monoclinic In2S2Te in No. 9; DFT (PBEsol); E_f: -0.43 eV per atom
Cu2Al2Te2SeS in P1; HSE06 hybrid DFT; E_f: -0.68 eV per atom
trigonal Rb2YScS4 in No. 164; DFT-LDA (remark: doubtful: it includes the strain energy of another functional's geometry); E_f: -1.94 eV per atom
NaCa2SbO in P4/mmm; PBEsol+D3(BJ) (remark: doubtful: it includes the strain energy of another functional's geometry); E_f: -1.75 eV per atom
trigonal SrLaAg2P2 in No. 164; SOGGA; E_f: -0.81 eV per atom
tetragonal Ga5PAs4 in No. 119; r2SCAN+D3(BJ); E_f: -0.45 eV per atom
Be2SnZn2S5 in Imm2; HSE06 hybrid DFT; E_f: -0.82 eV per atom
cubic HfCu3S4 in No. 215; optB88-vdW; E_f: -0.76 eV per atom
monoclinic Mg2La2Ag2Si3Ge in No. 5; vdW-DF2; E_f: -0.37 eV per atom
ZrMo2B2 in I4/mmm; LDA+SOC (remark: doubtful: it includes the strain energy of another functional's geometry); E_f: -0.44 eV per atom
cubic FePd7 in No. 225; RPA@PBEsol (remark: doubtful: it includes the strain energy of another functional's geometry); E_f: -0.13 eV per atom
monoclinic Si2C3 in No. 12; r2SCAN meta-GGA; E_f: 0.60 eV per atom
orthorhombic Hf2Nb2CN3 in No. 47; LAK (remark: doubtful: it includes the strain energy of another functional's geometry); E_f: -1.28 eV per atom
K3InNb2O8 in P-3m1; r2SCAN meta-GGA; E_f: -2.45 eV per atom
monoclinic Ba2Hf3S8 in No. 12; r2SCAN meta-GGA; E_f: -2.05 eV per atom
orthorhombic Hg2Zn3S2Te3 in No. 44; HSE06 hybrid DFT; E_f: -0.51 eV per atom
orthorhombic TiVWSi6 in No. 42; optB88-vdW (remark: doubtful: it includes the strain energy of another functional's geometry); E_f: -0.22 eV per atom
tetragonal YPd5Sn in No. 123; HSE06 hybrid DFT; E_f: -0.91 eV per atom
cubic V4SiTe8 in No. 216; rMS-RPBEl (remark: doubtful: it includes the strain energy of another functional's geometry); E_f: -0.30 eV per atom
tetragonal WRu3Cu2 in No. 123; r2SCAN+SOC; E_f: 0.31 eV per atom
monoclinic HfSnS4 in No. 15; DFT-LDA (remark: doubtful: it includes the strain energy of another functional's geometry); E_f: -1.03 eV per atom
InGaSb in P63/mmc; HSE06 hybrid DFT; E_f: 0.06 eV per atom
cubic CrIr3 in No. 221; r2SCAN meta-GGA; E_f: -0.25 eV per atom
tetragonal Pb3ZnS4 in No. 123; r2SCAN meta-GGA; E_f: -0.60 eV per atom
orthorhombic CaMgAuAl in No. 36; r2SCAN+SOC; E_f: -0.60 eV per atom
MgMoO4 in Cmcm; DFT (PBEsol); E_f: -2.33 eV per atom [observed: MgMoO4 (C2/m): formation enthalpy -1401.2 kJ/mol (298 K)]
Cu2InBTe4 in I-4; HSE06 hybrid DFT; E_f: -0.17 eV per atom
trigonal Be3Hg3S4Se2 in No. 156; PET-OMAD-S+D3(BJ) (machine-learned potential); E_f: -0.48 eV per atom
trigonal BSeF in No. 156; PET-MAD-S 1.6+D3(BJ) (machine-learned potential); E_f: -1.43 eV per atom
trigonal InGaAs2 in No. 156; PET-OMAD-S (machine-learned potential); E_f: -0.22 eV per atom
cubic HfAuCd2 in No. 216; SevenNet-l3i5 (machine-learned potential); E_f: -0.15 eV per atom
tetragonal LaPtAs in No. 109; r2SCAN+rVV10; E_f: -1.44 eV per atom